{"compound": "amorphous phase of InGaZnO4 (270 K/ps quench)", "system": "O atom (bonded to 1 In and 2 Ga; 3.38 Å from the defect) at an O vacancy (charge +2; the missing O was bonded to 3 In and 1 Ga; nearest metals In at 2.2 Å, In at 2.3 Å, Ga at 2.3 Å, In at 2.7 Å and In at 3.4 Å)", "method": "LAK on r2SCAN geometries", "remark": "such values missed their lab check; a learned potential made the glass; the structure isn't a minimum in HSE06", "¹⁷O quadrupole coupling constant (C_Q) [MHz]": 5.35}
{"compound": "amorphous Ga-Zn-O with Ga:Zn = 5:1", "system": "O atom (bonded to 3 Ga at 1.87 to 1.98 Å), defect-free, quenched sample 1", "method": "r2SCAN", "remark": "such values missed their lab check; a learned potential made the glass", "¹⁷O quadrupole coupling constant (C_Q) [MHz]": 3.74, "asymmetry ηQ of the quadrupole coupling tensor": 0.89}
{"compound": "amorphous Ga-Zn-O with Ga:Zn = 1:1", "system": "O atom (bonded to 1 Ga and 3 Zn; 2.88 Å from the defect) at an O vacancy holding one H (charge -1; as H on metal; the missing O was bonded to 2 Ga and 2 Zn; nearest metals Ga at 1.5 Å, Ga at 1.6 Å, Zn at 1.9 Å, Zn at 2.4 Å and Zn at 2.9 Å)", "method": "r2SCAN", "remark": "such values missed their lab check; a learned potential made the glass; metals trap two of the electrons, and in HSE06 such forms are almost never as stable as charge +1", "¹⁷O quadrupole coupling constant (C_Q) [MHz]": 3.84, "asymmetry ηQ of the quadrupole coupling tensor": 0.48}
{"compound": "amorphous In-Zn-O with In:Zn = 1:5", "system": "O atom (bonded to 1 In and 3 Zn; 3.28 Å from the defect) at an O vacancy (charge +2; the missing O was bonded to 2 In and 2 Zn; nearest metals In at 1.8 Å, Zn at 2.2 Å, Zn at 2.5 Å, In at 2.9 Å and Zn at 3.2 Å)", "method": "r2SCAN", "remark": "such values missed their lab check; a learned potential made the glass", "¹⁷O quadrupole coupling constant (C_Q) [MHz]": 2.88, "asymmetry ηQ of the quadrupole coupling tensor": 0.62}
{"compound": "glassy Ga2O3", "system": "O atom (bonded to 3 Ga at 1.85 to 1.99 Å), defect-free, quenched sample 2", "method": "r2SCAN", "remark": "such values missed their lab check; a learned potential made the glass", "¹⁷O quadrupole coupling constant (C_Q) [MHz]": 5.06, "asymmetry ηQ of the quadrupole coupling tensor": 0.12}
{"compound": "amorphous In-Ga-Zn oxide (In:Ga:Zn = 3:1:1)", "system": "O atom (bonded to 1 In and 2 Ga; 3.74 Å from the defect) at interstitial H (charge -1; as H on metal; nearest metals In at 1.8 Å, Ga at 1.9 Å, In at 2.8 Å, In at 3.0 Å and In at 3.2 Å)", "method": "LAK on r2SCAN geometries", "remark": "such values missed their lab check; a learned potential made the glass; usually not the lowest form at this charge", "¹⁷O quadrupole coupling constant (C_Q) [MHz]": 4.80}
{"compound": "amorphous In-Ga-O with In:Ga = 1:1", "system": "O atom (bonded to 2 In and 1 Ga; 2.68 Å from the defect) at an O vacancy holding one H (charge -1; as H on metal; the missing O was bonded to 2 In and 1 Ga; nearest metals Ga at 1.7 Å, In at 2.3 Å, In at 2.4 Å, Ga at 3.1 Å and In at 3.2 Å)", "method": "r2SCAN", "remark": "such values missed their lab check; a learned potential made the glass; metals trap two of the electrons, and in HSE06 such forms are almost never as stable as charge +1", "¹⁷O quadrupole coupling constant (C_Q) [MHz]": 5.00, "asymmetry ηQ of the quadrupole coupling tensor": 0.55}
{"compound": "amorphous In-Zn-O with In:Zn = 1:3", "system": "O atom (bonded to 1 In and 3 Zn at 1.97 to 2.14 Å), defect-free, quenched sample 3", "method": "LAK on r2SCAN geometries", "remark": "such values missed their lab check; a learned potential made the glass", "¹⁷O quadrupole coupling constant (C_Q) [MHz]": -2.10}
{"compound": "amorphous Ga-Zn-O with Ga:Zn = 1:2", "system": "O atom (bonded to 2 Ga and 2 Zn at 1.85 to 2.17 Å), defect-free, quenched sample 2", "method": "r2SCAN with semicore states", "remark": "such values missed their lab check; a learned potential made the glass", "¹⁷O quadrupole coupling constant (C_Q) [MHz]": -2.76}
{"compound": "amorphous multicomponent oxide with In, Ga and Zn cations in a mole ratio of 1:1:4", "system": "O atom (bonded to 3 In and 2 Zn; to 3 In and 1 Zn without the defect; 2.72 Å from the defect) at interstitial H (charge -1; as H on metal; nearest metals In at 1.8 Å, Ga at 2.4 Å, Zn at 2.6 Å, Zn at 2.7 Å and Ga at 3.3 Å)", "method": "LAK on r2SCAN geometries", "remark": "such values missed their lab check; a learned potential made the glass; usually not the lowest form at this charge", "¹⁷O quadrupole coupling constant (C_Q) [MHz]": 1.66}
{"compound": "amorphous In-Ga-O with In:Ga = 1:2", "system": "O atom (bonded to 3 Ga at 1.82 to 1.96 Å), defect-free, quenched sample 2", "method": "HSE06 on r2SCAN geometries", "remark": "such values missed their lab check; a learned potential made the glass", "¹⁷O quadrupole coupling constant (C_Q) [MHz]": 6.42}
{"compound": "amorphous In-Zn-O with In:Zn = 1:1", "system": "O atom (bonded to 1 In and 3 Zn at 1.91 to 2.32 Å), defect-free, quenched sample 1", "method": "r2SCAN with semicore states", "remark": "such values missed their lab check; a learned potential made the glass", "¹⁷O quadrupole coupling constant (C_Q) [MHz]": 3.48}
{"compound": "amorphous In-Ga-Zn oxide (In:Ga:Zn = 4:2:3)", "system": "O atom (bonded to 1 In, 1 Ga and 2 Zn; 2.96 Å from the defect) at an O vacancy holding one H (charge +1; as H on metal; the missing O was bonded to 3 In; nearest metals In at 2.1 Å, In at 2.2 Å, In at 2.4 Å, In at 3.1 Å and In at 3.2 Å)", "method": "r2SCAN", "remark": "such values missed their lab check; a learned potential made the glass", "¹⁷O quadrupole coupling constant (C_Q) [MHz]": -2.52, "asymmetry ηQ of the quadrupole coupling tensor": 0.78}
{"compound": "amorphous multicomponent oxide with In, Ga and Zn cations in a mole ratio of 10:1:1", "system": "O atom (bonded to 3 In and 1 Ga; 3.49 Å from the defect) at interstitial H (charge +1; as a hydroxyl; nearest metals Zn at 2.2 Å, In at 2.6 Å, In at 2.7 Å, In at 2.8 Å and In at 2.9 Å)", "method": "r2SCAN", "remark": "such values missed their lab check; a learned potential made the glass", "¹⁷O quadrupole coupling constant (C_Q) [MHz]": -1.90, "asymmetry ηQ of the quadrupole coupling tensor": 0.69}
{"compound": "amorphous multicomponent oxide with In, Ga and Zn cations in a mole ratio of 4:1:1", "system": "O atom (neighbours Zn at 1.91 Å (which has 4 O), In at 2.10 Å (6 O), In at 2.24 Å (5 O), In at 2.36 Å (6 O); 3.84 Å from the defect) at an O vacancy holding one H (charge -1; as H on metal; the missing O was bonded to 2 In and 2 Ga; nearest metals Ga at 1.8 Å, Ga at 2.2 Å, In at 2.3 Å, In at 2.3 Å and Ga at 3.4 Å)", "method": "r2SCAN", "remark": "such values missed their lab check; a learned potential made the glass; the structure isn't a minimum in HSE06; it may ionize in a larger cell; metals trap two of the electrons, and in HSE06 such forms are almost never as stable as charge +1", "¹⁷O quadrupole coupling constant (C_Q) [MHz]": -4.55, "asymmetry ηQ of the quadrupole coupling tensor": 0.55}
{"compound": "amorphous In-Ga-Zn oxide (In:Ga:Zn = 5:1:3)", "system": "O atom (bonded to 3 In and 1 Zn; 2.98 Å from the defect) at an O vacancy holding one H (charge +1; as H on metal; the missing O was bonded to 2 In, 1 Ga and 1 Zn; nearest metals In at 2.0 Å, In at 2.2 Å, Zn at 2.5 Å, Ga at 2.8 Å and Zn at 3.6 Å)", "method": "r2SCAN", "remark": "such values missed their lab check; a learned potential made the glass; the structure isn't a minimum in HSE06; the sign means little, as η is near 1", "¹⁷O quadrupole coupling constant (C_Q) [MHz]": -1.40, "asymmetry ηQ of the quadrupole coupling tensor": 0.98}
{"compound": "amorphous In-Ga-Zn oxide (In:Ga:Zn = 5:1:6)", "system": "O atom (bonded to 1 In and 3 Zn; 3.63 Å from the defect) at an O vacancy holding one H (charge +1; as H on metal; the missing O was bonded to 3 In; nearest metals In at 2.1 Å, In at 2.3 Å, In at 2.6 Å, In at 2.9 Å and In at 3.3 Å)", "method": "HSE06 on r2SCAN geometries", "remark": "such values missed their lab check; a learned potential made the glass", "¹⁷O quadrupole coupling constant (C_Q) [MHz]": 1.48}
{"compound": "amorphous multicomponent oxide with In, Ga and Zn cations in a mole ratio of 3:1:2", "system": "O atom (bonded to 1 In and 2 Zn; to 1 In and 3 Zn without the defect; 1.72 Å from the defect) at interstitial H (charge -1; as a hydroxyl; nearest metals Zn at 2.4 Å, Zn at 2.4 Å, Zn at 2.5 Å, In at 2.8 Å and In at 2.9 Å)", "method": "HSE06 on r2SCAN geometries", "remark": "such values missed their lab check; a learned potential made the glass; metals trap two of the electrons, and in HSE06 such forms are almost never as stable as charge +1", "¹⁷O quadrupole coupling constant (C_Q) [MHz]": 3.67}
{"compound": "amorphous multicomponent oxide with In, Ga and Zn cations in a mole ratio of 1:3:6", "system": "O atom (bonded to 1 In, 1 Ga and 1 Zn; 3.46 Å from the defect) at an O vacancy (charge +2; the missing O was bonded to 1 In, 2 Ga and 1 Zn; nearest metals Zn at 2.3 Å, In at 2.6 Å, Ga at 2.8 Å, Ga at 2.9 Å and Ga at 3.1 Å)", "method": "HSE06 on r2SCAN geometries", "remark": "such values missed their lab check; a learned potential made the glass", "¹⁷O quadrupole coupling constant (C_Q) [MHz]": 6.81}
{"compound": "amorphous In-Zn-O with In:Zn = 5:1", "system": "O atom (bonded to 3 In; 2.65 Å from the defect) at interstitial H (charge +1; as a hydroxyl; nearest metals In at 2.6 Å, In at 2.7 Å, In at 2.9 Å, In at 3.0 Å and In at 3.2 Å)", "method": "LAK on r2SCAN geometries", "remark": "such values missed their lab check; a learned potential made the glass", "¹⁷O quadrupole coupling constant (C_Q) [MHz]": 4.67}
{"compound": "amorphous In-Ga-O with In:Ga = 2:1", "system": "O atom (bonded to 3 In; 2.70 Å from the defect) at an O vacancy holding one H (charge +1; as H on metal; the missing O was bonded to 2 In and 1 Ga; nearest metals In at 2.0 Å, In at 2.1 Å, Ga at 2.8 Å, In at 3.1 Å and Ga at 3.2 Å)", "method": "LAK on r2SCAN geometries", "remark": "such values missed their lab check; a learned potential made the glass; includes a lasting rearrangement of the glass", "¹⁷O quadrupole coupling constant (C_Q) [MHz]": 4.83}
{"compound": "amorphous In-Zn oxide (In:Zn = 2:1)", "system": "O atom (bonded to 3 In and 1 Zn; to 2 In and 1 Zn without the defect; 2.47 Å from the defect) at interstitial H (charge -1; as a hydroxyl; nearest metals Zn at 2.6 Å, In at 2.7 Å, In at 2.8 Å, Zn at 2.9 Å and In at 3.1 Å)", "method": "r2SCAN", "remark": "such values missed their lab check; a learned potential made the glass; it may ionize in a larger cell; metals trap two of the electrons, and in HSE06 such forms are almost never as stable as charge +1", "¹⁷O quadrupole coupling constant (C_Q) [MHz]": 3.88, "asymmetry ηQ of the quadrupole coupling tensor": 0.87}
{"compound": "amorphous multicomponent oxide with In, Ga and Zn cations in a mole ratio of 1:4:1", "system": "O atom (bonded to 1 In, 2 Ga and 1 Zn; 3.95 Å from the defect) at interstitial H (charge +1; as a hydroxyl; nearest metals In at 2.5 Å, In at 2.7 Å, Ga at 3.0 Å, In at 3.2 Å and In at 3.3 Å)", "method": "HSE06 on r2SCAN geometries", "remark": "such values missed their lab check; a learned potential made the glass", "¹⁷O quadrupole coupling constant (C_Q) [MHz]": 2.37}
{"compound": "amorphous multicomponent oxide with In, Ga and Zn cations in a mole ratio of 2:1:1", "system": "O atom (neighbours Ga at 1.86 Å (which has 4 O), Ga at 1.94 Å (5 O), Ga at 2.13 Å (5 O), Zn at 2.17 Å (5 O); 3.79 Å from the defect) at an O vacancy holding one H (charge +1; as H on metal; the missing O was bonded to 1 In, 1 Ga and 2 Zn; nearest metals In at 1.9 Å, Zn at 2.0 Å, Zn at 2.1 Å, Ga at 2.2 Å and Ga at 3.6 Å)", "method": "r2SCAN", "remark": "such values missed their lab check; a learned potential made the glass", "¹⁷O quadrupole coupling constant (C_Q) [MHz]": 3.72, "asymmetry ηQ of the quadrupole coupling tensor": 0.33}